DFT results

When orthorhombic barium strontium cadmium arsenide (BaSrCdAs2) [No. 36] is calculated with PET-OMAD-S+D3(BJ) (machine-learned potential), the B0 is 44 GPa.

We ran r²SCAN on tetragonal Zr3C2N [No. 139] and found that its B0 is 243 GPa.

When triclinic magnesium hexafluoroantimonate [No. 2] is calculated with PET-MAD-S 1.6+D3(BJ) (machine-learned potential), the B0 is 25 GPa.

We ran PET-MAD-S 1.6 (machine-learned potential) on monoclinic strontium calcium gallium arsenide (Sr5CaGa4As8) [No. 5] and found that its B0 is 47 GPa.

We ran HSE on hexagonal ScCu2Ga3 intermetallic [No. 191] and found that its B0 is 100 GPa.

We ran GGA-PBEsol on ZrV3P2 [I4mm] and found that its B0 is 194 GPa.

We ran GGA-PBEsol on tetragonal TaPt intermetallic [No. 123] and found that its B0 is 272 GPa.

We ran PET-OMAD-S (machine-learned potential) on tetragonal potassium zinc antimonide (KZnSb) [No. 129] and found that its B0 is 24 GPa.

When RhPtNiAl3 [P3m1] is calculated with MACE-MPA-0 (machine-learned potential), the B0 is 183 GPa.

We ran GGA-PBEsol on Fe3CoB2 [Fmm2] and found that its B0 is 274 GPa.

When tetragonal RuAsO4 [No. 109] is calculated with r²SCAN, the B0 is 229 GPa.

When Mn3NiN [P-4m2] is calculated with GGA-PBEsol, the B0 is 170 GPa.

We ran PET-OMAD-S (machine-learned potential) on tetragonal Au3Zn intermetallic [No. 123] and found that its B0 is 150 GPa.

When RbKH2I4 [I222] is calculated with HSE, the B0 is 9 GPa.

We ran optPBE-vdW on cubic magnesium zinc yttrium oxide (MgZnY4O8) [No. 216] and found that its B0 is 117 GPa.

When rhombohedral Sc2Co3Ir intermetallic [No. 166] is calculated with r²SCAN, the B0 is 192 GPa.

When tetragonal Fe2Ni3Cu intermetallic [No. 123] is calculated with SevenNet-l3i5 (machine-learned potential), the B0 is 151 GPa.

When orthorhombic InGaSSe [No. 31] is calculated with r²SCAN (remark: doubtful: it relaxed to a cell whose proportions differ from the given one's by over 8%), the B0 is 24 GPa.

When tetragonal sodium indium telluride (NaInTe2) [No. 115] is calculated with PET-MAD-S 1.6 (machine-learned potential), the B0 is 25 GPa.

When BaMnP [P4/nmm] is calculated with HSE (remark: doubtful: it relaxed to a cell whose proportions differ from the given one's by over 8%), the B0 is 27 GPa.

When Hf4N2AsSb [P-6m2] is calculated with GGA-PBEsol, the B0 is 180 GPa.

We ran GGA-PBEsol on Ta5VPd4 [Cmmm] (remark: doubtful: it relaxed to a cell whose proportions differ from the given one's by over 8%) and found that its B0 is 215 GPa.

When tetragonal ZrAuGa2 intermetallic [No. 123] is calculated with HSE, the B0 is 124 GPa.

When tetragonal Hf3Zn intermetallic [No. 123] is calculated with PET-OMat-S (machine-learned potential), the B0 is 105 GPa.

When tetragonal PdZr2 intermetallic [No. 140] is calculated with PET-MAD-S 1.6 (machine-learned potential), the B0 is 115 GPa.

We ran GGA-PBEsol on hexagonal Sc2ZrZn6 intermetallic [No. 191] and found that its B0 is 96 GPa.

We ran PET-OMat-S (machine-learned potential) on tetragonal beryllium osmium silicide (BeOsSi) [No. 107] and found that its B0 is 241 GPa.

When tetragonal Rh2Fe3 intermetallic [No. 139] is calculated with GGA-PBEsol, the B0 is 205 GPa.

When tetragonal Al4CuIr intermetallic [No. 97] is calculated with PET-OMAD-S (machine-learned potential), the B0 is 125 GPa.

We ran PET-OMat-S (machine-learned potential) on monoclinic Mg2Cd2Zn2Te5Se [No. 6] and found that its B0 is 38 GPa.

We ran GGA-PBEsol on tetragonal ordered GaP0.8As0.2 [No. 119] and found that its B0 is 82 GPa.

We ran MACE-MPA-0 (machine-learned potential) on cubic cesium thallium iridium chloride (Cs2TlIrCl6) [No. 225] and found that its B0 is 21 GPa.